First-principles data

FeTi2O5 (P-1), N substituting for O (next to 2 Fe and 2 Ti), 1 in 20 by HSE => computed gap between the highest occupied and lowest unoccupied levels 0.723 eV, total magnetization of the cell 1 μ_B, maximum site-projected spin moment 4.034 μ_B
Y4Sb3Bi (Pm-3m, cubic), selenium dopant on a bismuth site (SeBi), 1/4 substitution by r2SCAN+D3(BJ)-ATM => computed gap between the highest occupied and lowest unoccupied levels 0.000 eV
Zn2Hg3CdTe6 (Pm, monoclinic) by SCAN => computed gap between the highest occupied and lowest unoccupied levels 0.031 eV
Zn3Cd2Mg3S8 (Pm, monoclinic), antimony dopant on a magnesium site (SbMg) (site 3 of 3), 1/6 substitution by r2SCAN0 => computed gap between the highest occupied and lowest unoccupied levels 1.381 eV, total magnetization of the cell 1 μ_B, maximum site-projected spin moment 0.291 μ_B
β′-MoO3, aluminum dopant on a molybdenum site (AlMo) (site 2 of 2), 1/8 substitution by AM05 => computed gap between the highest occupied and lowest unoccupied levels 0.491 eV
Cs4FeO3 (P-1), neutral O interstitial, 32-atom cell by HSE => computed gap between the highest occupied and lowest unoccupied levels 1.636 eV, total magnetization of the cell 16 μ_B, maximum site-projected spin moment 4.010 μ_B
rock salt ZnO (Fm-3m, cubic), hafnium dopant on a zinc site (HfZn), 1/27 substitution by DD-RSH-CAM => computed gap between the highest occupied and lowest unoccupied levels 0.000 eV
SnGe9Si2 (Cm), neutral Ge vacancy (site 5 of 9), 36-atom cell by GFN1-xTB (tight binding) => computed gap between the highest occupied and lowest unoccupied levels 0.000 eV
HgCd2SSe2 (P3m1, trigonal), antimony dopant on a selenium site (SbSe) (next to 1 Cd and 3 Hg), 1/8 substitution by HSE => computed gap between the highest occupied and lowest unoccupied levels 0.000 eV
BeO (P42/mnm, tetragonal), gold dopant on a beryllium site (AuBe), 1/32 substitution by DD-RSH-CAM => computed gap between the highest occupied and lowest unoccupied levels 4.620 eV, total magnetization of the cell 1 μ_B, maximum site-projected spin moment 0.547 μ_B
Ca2CdSbBi (Cmc21, orthorhombic), neutral missing cadmium atom (VCd), supercell size: 30 atoms by GGA-PBEsol => computed gap between the highest occupied and lowest unoccupied levels 0.000 eV
scheelite-type WBaO4 (I41/a, tetragonal), rhenium dopant on a tungsten site (ReW), 1/4 substitution by DD-RSH-CAM => computed gap between the highest occupied and lowest unoccupied levels 3.859 eV, total magnetization of the cell 1 μ_B, maximum site-projected spin moment 0.739 μ_B